The band of the bend of OH bonded to Si (the highest in wavenumber of 6 such; one mode per cell) at the reacting site before the step Si-O-H* + HfCl4 → Si-O-HfCl3* + HCl (earlier: SiCl4 binds at O-H and loses Cl as HCl, then H2O replaces the grafted group's Cl with OH, releasing HCl (three times)) on α-cristobalite SiO2(101) with 4.9 single silanols per nm² (1.6 nm² cell) was studied in GGA-PBEsol (remark: not checked against measurements), where its infrared intensity (per cell, field normal to the surface) equals 6.9 km/mol.

The band of the symmetric C-H stretch of CH3 bonded to Si (3 modes per cell) at the reacting site after the step Ge-H* + SiMe3(NMe2) → Ge-SiMe3* + HNMe2 on H-passivated Ge(100)-2×1 surface made up of H–Ge–Ge–H dimers (1.3 nm² cell) was studied in GGA-PBEsol (remark: not checked against measurements; the product may have lower forms), where its infrared intensity (per cell, field normal to the surface) equals 6.2 km/mol.

Within GGA-PBEsol, the band of the antisymmetric C-H stretch of CH3 bonded to three Ru (2 modes per cell) at the reacting site after the step NMe2* → NMe* + CH3* (earlier: NMe2 is adsorbed alone) on bare Ru(0001) surface (1.0 nm² cell) (remark: not checked against measurements; the product may have lower forms) is found to have an infrared intensity (per cell, field normal to the surface) of 0.1 km/mol.

The band of the rock of CH2 bonded to C and N (mixed with the rock of CH3 bonded to C; 3 modes per cell) at the reacting site after the step Si-H* + Hf(NEtMe)4 → Si-Hf(NEtMe)3* + HNEtMe on Si(111), with one H on each top Si atom (1.2 nm² cell) was studied in rev-vdW-DF2 (remark: not checked against measurements; the product may have lower forms), where its infrared intensity (per cell, field normal to the surface) equals 0.3 km/mol.

The band of the skeletal bend at C bonded to three C and Ru (mixed with the rock of CH3 bonded to C; the highest in wavenumber of 3 such; one mode per cell) at the reacting site after the step Ru(dmbd)(CO)3 → Ru(dmbd)(CO)2* + CO* (dmbd = 2,3-dimethylbutadiene) on bare W(110) surface (1.1 nm² cell) was studied in rev-vdW-DF2 (remark: not checked against measurements; the product may have lower forms), where its infrared intensity (per cell, field normal to the surface) equals 0.1 km/mol.

Within GGA-PBEsol, the band of the antisymmetric Si-O stretch of O bonded to C and Si (one mode per cell) at the reacting site after the step N-H* + SiPh(OMe)3 → N-SiPh(OMe)2* + MeOH on β-phase Si$_{3}$N$_{4}$ (0001) surface with areal densities of 6.0 NH$_{2}$/nm² and 6.0 NH/nm² (1.5 nm² cell) (remark: not checked against measurements; the product may have lower forms) is found to have an infrared intensity (per cell, field normal to the surface) of 11 km/mol.

The band of the rock of CH2 bonded to C and Zn (mixed with the rock of CH3 bonded to C; one mode per cell) at the reacting site after the step O-H* + ZnEt2 → O-ZnEt* + C2H6 on a-InGaZnO$_{4}$ with 6.9 surface OH sites per nm² (1.2 nm² cell) was studied in r2SCAN+rVV10 (remark: not checked against measurements; one small patch, and a learned potential made the glass; noisy force constants; the product may have lower forms), where its infrared intensity (per cell, field normal to the surface) equals 0.0 km/mol.

Within r2SCAN+rVV10, the band of the antisymmetric stretch of H bonded to Mo and Si (mixed with the symmetric stretch of H bonded to Mo and Si; the lower in wavenumber of 2 such; one mode per cell) at the reacting site before the step SiH2Cl* → SiH2* + Cl* (earlier: SiH2Cl2 dissociates at its bond to Cl) on bare Mo(110) (1.1 nm² cell) (remark: not checked against measurements) is found to have an infrared intensity (per cell, field normal to the surface) of 1.5 km/mol.